DFT results

r2SCAN predicts that Sr2Pd4GaSb3 [P-4m2] has an energy width ΔE of the hyperbolic window of 0.00 eV and an avg. Im ε_inter for λ from 800 to 2500 nm of 26.
r2SCAN gives orthorhombic ZrGaAl [Pnma, #62] a reflectivity (450 nm) of 52 %, a reflectivity (550 nm) of 52 %, a reflectivity (633 nm) of 54 % and a reflectivity (650 nm) of 54 %.
r2SCAN gives tetragonal Sc2MgPt4Al [P4/mmm, #123] an imaginary dielectric function ε2 (interband only) at 3 eV of 7.3 and an imaginary dielectric function ε2 (interband only) at 5 eV of 9.6.
r2SCAN gives δ-Ho2S3 a NN Ho–S separation of 2.62 Å.
r2SCAN+rVV10 shifted to the HSE06 gap gives triclinic C17H10BrNO3 [P-1, #2] an index of refraction at 589 nm along a principal axis tilted 31° from a of 1.77, a refractive index at 589 nm in a direction 11° from the b axis of 2.01 and a n (λ = 589 nm, E at 29° to c) of 2.25.
r2SCAN gives monoclinic PtIn [C2/m, #12] a shear modulus of 48.5 GPa, a Young's modulus (Y) of 131 GPa, a Poisson coefficient of 0.35, a mass per unit volume of 13.7 g/cm³, a B of 145 GPa and a universal anisotropy of 0.15.
r2SCAN+rVV10 predicts that tetragonal AlSbSeCl4 [I-4, #82] has an E_above_hull of 7 meV atom⁻¹, a cohesive energy of the solid of 3.41 eV/atom, a mass per unit volume of 3.18 g/cm³ and a formation energy E_f calculated with spin–orbit coupling (SOC) of -1.332 eV/atom.
r2SCAN+U shifted to the HSE06 gap predicts that monoclinic Li2V(CO3)2 [P21/c, #14] has an E_onset (direct absorption, α = 1/μm) of 4.18 eV, a theoretical absorption onset energy minus bandgap of 0.06 eV, an E_onset (direct absorption, α = 10/μm) of 4.47 eV, a linear absorption coefficient (direct transitions, 589 nm) of 0.00 per μm and an ideal solar cell efficiency η (thickness L = 0.5 μm, direct absorption) of 0.0 %.
r2SCAN predicts that tetragonal Ti2WRh [P4/mmm, #123] has a 11 component of the elastic stiffness tensor in Voigt notation of 297 GPa, a 12 component of the elastic stiffness tensor in Voigt notation of 190 GPa, a 13 component of the elastic stiffness tensor in Voigt notation of 139 GPa, a 33 component of the elastic stiffness tensor in Voigt notation of 330 GPa, a 44 component of the elastic stiffness tensor in Voigt notation of 85.4 GPa and a 66 component of the elastic stiffness tensor in Voigt notation of 84.7 GPa.
r2SCAN gives orthorhombic SnMoO4 [Cmmm, #65] a mass per unit volume of 6.52 g/cm³.
r2SCAN+rVV10 predicts that trigonal RbCuPtCl6 [P312, #149] has a SOC-corrected cohesive energy of 3.06 eV/atom.
r2SCAN predicts that Pd5S2 [C2/c] has a 44 component of the elastic stiffness tensor in Voigt notation of 40.5 GPa, a 55 component of the elastic stiffness tensor in Voigt notation of 22.9 GPa, a 66 component of the elastic stiffness tensor in Voigt notation of 17.8 GPa, a 15 component of the elastic stiffness tensor in Voigt notation of 1.0 GPa, a 25 component of the elastic stiffness tensor in Voigt notation of 14.2 GPa and a 35 component of the elastic stiffness tensor in Voigt notation of 19.1 GPa.
r2SCAN predicts that La2Rh4AuSb3 [P-4m2] has a CIELAB lightness L* of 75, a CIE a* of -3, a yellowness (b*) of 1 and a C* value in CIELAB color space of 3.
r2SCAN predicts that monoclinic PdAg2Ga8 [C2/m, #12] has a Pd-4d N(EF) per eV per Pd atom of 0.20, an Ag-4d N(EF) per eV per Ag atom of 0.073, a Ga-4s N(EF) per eV per Ga atom of 0.11 and a Ga-4p N(EF) per eV per Ga atom of 0.26.
r2SCAN+U gives monoclinic Sr3Sn2VO9 [C2/m, #12] an average spin moment ms per V site including the moments it induces of 1 μB.
r2SCAN+rVV10 predicts that monoclinic Rb2KScBr6 [P21/c, #14] has a ΔEf of -2.0 eV/atom.
r2SCAN+rVV10 predicts that monoclinic CuVO(SeO3)2 [P21/c, #14] has a critical temperature for antiferromagnetic order of 38 K, a mean-field transition temperature TMF of 104 K, a Curie–Weiss θ of -110 K, a spin-wave bandwidth of 64 meV, a maximum magnon velocity of 19 km s⁻¹ and a slowest spin-wave velocity vsw of 5.0 km s⁻¹.
r2SCAN+rVV10 gives monoclinic BaInSb [Cm, #8] an electron density-of-states effective mass of 0.69 m₀, an effective conduction band density of states (300 K) of 1.4e+19 cm^-3, a spacing of the two lowest CBs of 0.73 eV, a mh* of 0.82 m₀, a hole density-of-states effective mass of 1.8 m₀ and a VB effective density of states at 300 K of 6.2e+19 cm^-3.
r2SCAN predicts that tetragonal ZrTa2Ga4 [I4/mmm, #139] has an avg. Im ε_inter for λ from 800 to 2500 nm of 38.
r2SCAN+U predicts that triclinic Ca9Y3Co4O24 [P1, #1] has an average volume per atom of 12 A^3/atom.
HSE06 gives Cu2Co3O8 [P-1] a maximum absolute local magnetic moment on Cu (atomic-sphere integration) of 1.03 μB, a maximum absolute local magnetic moment on O (atomic-sphere integration) of 0.48 μB and a maximum absolute local magnetic moment on Co (atomic-sphere integration) of 0.17 μB.
r2SCAN predicts that trigonal Ba3Ga2SnO8 [P-3m1, #164] has a number of electrons in occupied 5p states per Ba atom of 5.9, a DOS-weighted average of E − E_VBM over occupied Ba 5p states of -10.72 eV, a number of electrons in occupied 4s states per Ga atom of 0.5, a DOS-weighted average of E − E_VBM over occupied Ga 4s states of -5.53 eV, a number of electrons in occupied 4p states per Ga atom of 0.8 and a DOS-weighted average of E − E_VBM over occupied Ga 4p states of -3.18 eV.
r2SCAN predicts that tetragonal Sc2MgCBi [P4/mmm, #123] has a ΔEf of -0.6 eV/atom.
r2SCAN gives monoclinic K2GaF5 [C2/m, #12] a hole effective mass along b of 3.1 m₀ and a valence-band hole effective mass at an angle of 12° to the reciprocal axis c* of 42 m₀.